| crystal | space group | case | theory | result |
|---|---|---|---|---|
| Ir6Al2B | Fm-3m | (111) surface, 9.1 Å film | r²SCAN | mean nearest-neighbour distance 2.181 Å; distance between the top and bottom atomic planes of the slab 6.709 Å; shortest interatomic contact 2.005 Å |
| hexagonal MgPt2Ga | P6_3/mmc | neutral Mg-on-Ga antisite, 32-atom simulation cell, with respect to the elemental phases | r²SCAN | defect formation energy 0.14 eV |